compound & case & theory & remark & result \\
\hline
Ta(N(CH3)2)3N adsorbed on N-terminated ε-TaN(10-11) & - & r2SCAN+rVV10//rev-vdW-DF2 & the same calculation in rev-vdW-DF2 missed its lab check & formation energy taking Ta(s), CH$_4$(g), NH$_3$(g) and H$_2$(g) as the reference states 0.58 eV \\
N_O in amorphous In-Ga-Zn-O (In:Ga:Zn = 4:2:3) & at an O site originally bonded to In at 2.05 Å, In at 2.10 Å, In at 2.11 Å, Fermi level at the conduction band minimum, against ½N2 and ½O2 & DD-PBE0 & a learned potential made the glass; not checked against measurements, and a related check on crystals missed; one site in one model & E$_{form}$, charge state +1 6.00 eV; E$_{form}$, charge state -1 4.01 eV \\
self-trapped holes (a peroxide at charge +2) in amorphous InGaZnO4 of low density (4.75 g/cm³) & mean over sites at the top of the valence band, Fermi level at the conduction band minimum, against the perfect film & HSE06 (relaxed in HSE06) & a learned potential made the glass; not checked against measurements, and a related check on crystals missed & E$_{form}$, charge state +2 3.89 eV; E$_{form}$, charge state +1 2.20 eV \\
cyclo[C(CC)CCHCHCHCH] adsorbed on Ru(10-15) & - & RPBE//rev-vdW-DF2 & the same calculation in rev-vdW-DF2 missed its lab check & energy of formation from CH$_4$(g) and H$_2$(g) 10.12 eV \\
SiH2F adsorbed on Co/Si-terminated CoSi(100) & - & rev-vdW-DF2 & this method missed its lab check & formation energy referenced to gas-phase HF, SiH$_4$ and H$_2$ -2.42 eV \\
TaBr adsorbed on Si-terminated TaSi2(10-12) & - & rev-vdW-DF2 & this method missed its lab check & formation energy relative to Ta(s), HBr(g) and H$_2$(g) -1.74 eV \\
SiHBr* on tetragonal MoSi$_2$(110) (Mo/Si termination) & - & rev-vdW-DF2 & this method missed its lab check; some starts fell apart, so it may be short-lived & formation energy referenced to gas-phase SiH$_4$, HBr and H$_2$ -1.92 eV \\
Ni(CH3N(CH3)CH2C(CH3)O)(dmap) adsorbed on Si-terminated NiSi2(111) & dmap: 1-dimethylamino-2-propoxide & optB88-vdW//rev-vdW-DF2 & the same calculation in rev-vdW-DF2 missed its lab check & formation energy with Ni(s), CH$_4$(g), H$_2$O(g), NH$_3$(g) and H$_2$(g) as reference species 6.62 eV \\